Computed values

We ran DFT-r2SCAN on tetragonal Fe$_{3}$W (P4/mmm, #123) and found that its volume-normalised absorption cross-section of a small spherical particle in water over 400–700 nm is 11 μm²/μm³ and its volume-normalised absorption cross-section of a small spherical particle in water over 700–1350 nm is 4.3 μm²/μm³.

We ran r²SCAN+rVV10 shifted to the HSE06 gap on Li2C2N8·2H2O (P-1) and found that its photon energy hν at the 1 per micron onset of direct absorption is 5.77 eV, its computed energy difference ΔE (absorption onset minus band gap) is 0.22 eV, its photon energy hν at the 10 per micron onset of direct absorption is 5.77 eV, its coefficient of direct absorption for 589 nm light is 0.00 per μm and its ideal solar conversion efficiency of a 0.5 micron thick PV cell without phonon-assisted absorption is 0.0 %.